{"compound": "dimerized Si0.5Ge0.5(100)-(2×1) with all dimer atoms singly capped by chlorine", "system": "etch step (*Si)2SiCl2 + HCl(g) → (*Si)SiCl3 + *SiH (HCl breaking the Si-Si back bond; once the site has reacted with 1 HCl), at the Si that starts bonded to Cl at 2.06, Cl at 2.07, Si at 2.36 and Si at 2.38 Å, whose 2.38 Å bond breaks, 1.22 nm² cell", "method": "r2SCAN+rVV10", "remark": "includes the strain of a crowded layer; one random arrangement of the alloy; other bonds change too", "Si-Cl distance at the transition state (a bond that the reaction forms) [Å]": 2.46, "Si-H distance at the transition state (a bond that the reaction forms) [Å]": 1.74, "chlorine–hydrogen separation in the transition state for the bond that breaks [Å]": 1.79, "TS bond distance of the Si–Si bond cleaved in the reaction [Å]": 2.46, "lower bound on the magnitude of the TS imaginary frequency [1/cm]": 749}
{"compound": "clean tantalum (110) surface", "system": "reaction SiCl4 → SiCl3* + Cl* (dissociative adsorption), 1.23 nm² cell", "method": "r2SCAN+rVV10", "transition-state interatomic distance of the Si–Cl bond broken in the reaction [Å]": 2.31, "lower bound on ν_imag at the transition state [1/cm]": 113}